compound  space group  system  method  remark  result
InAl2N2As  Cm  S substituting for N (site 1 of 4), 1 in 12  optB88-vdW  -  mean density of states in a window of roughly ±0.4 eV centred on EF 0.085 states/eV per atom
CaPd₂GeSi  P4/nmm  -  r²SCAN  -  mean density of states in a window of roughly ±0.4 eV centred on EF 0.445 states/eV per atom
dihafnium silicide  I4/mcm  Cu_Hf defect, 1 of 16 replaced  HSEsol  -  mean density of states in a window of roughly ±0.4 eV centred on EF 0.437 states/eV per atom
W₂NCl₈  P1̄  C_N defect, 1 of 4 replaced  rVV10  -  mean density of states in a window of roughly ±0.4 eV centred on EF 0.538 states/eV per atom
IrNiGe2Si2  R-3m  -  LDA  -  mean density of states in a window of roughly ±0.4 eV centred on EF 0.330 states/eV per atom
La₈Bi₃Te₄Se  R3̄m  neutral Se_Te defect (site 1 of 2), 32-atom host supercell  r2SCAN+D3(BJ)  -  mean density of states in a window of roughly ±0.4 eV centred on EF 0.554 states/eV per atom
LaRuIn₅  P4/mmm  neutral V_Ru defect, 28-atom host supercell  r²SCAN  -  mean density of states in a window of roughly ±0.4 eV centred on EF 0.396 states/eV per atom
2H-tantalum diselenide  P6₃/mmc  Ru_Ta defect, 1 of 8 replaced  r²SCAN  doubtful: the cells may be in different spin or electronic states, so their differences needn't come from the stated change  mean density of states in a window of roughly ±0.4 eV centred on EF 0.284 states/eV per atom; near-EF spin polarization -20.24 %; net spin magnetization integrated over the cell 3.905 μB; largest on-site spin moment 0.445 μB
Ta₄Nb₄CN₃  P3m1  Sb_Ta defect (site 2 of 4), 1 of 16 replaced  HSE06  -  mean density of states in a window of roughly ±0.4 eV centred on EF 0.344 states/eV per atom
Ti₃GeN  Cmcm  -  optPBE-vdW  -  mean density of states in a window of roughly ±0.4 eV centred on EF 0.570 states/eV per atom
Mg2ScZn9  C2/m  -  r2SCAN+D3(BJ)  -  mean density of states in a window of roughly ±0.4 eV centred on EF 0.312 states/eV per atom
Pd₆ZnIn₅  C2/m  -  r²SCAN  -  mean density of states in a window of roughly ±0.4 eV centred on EF 0.321 states/eV per atom
Ta2MoSi2C5  P3m1  Al substituting for Si (site 1 of 2), 1 in 8  r²SCAN  -  mean density of states in a window of roughly ±0.4 eV centred on EF 0.381 states/eV per atom
La₂Pt₆Zn  P3̄m1  -  MGGAC  -  mean density of states in a window of roughly ±0.4 eV centred on EF 0.321 states/eV per atom
V4Rh4Co  I4/mmm  Cu substituting for Rh, 1 in 12  HSE06  -  mean density of states in a window of roughly ±0.4 eV centred on EF 0.632 states/eV per atom
CaCuO₂  P4/mmm  Mo_Cu defect, 1 of 8 replaced  LDA  -  mean density of states in a window of roughly ±0.4 eV centred on EF 0.274 states/eV per atom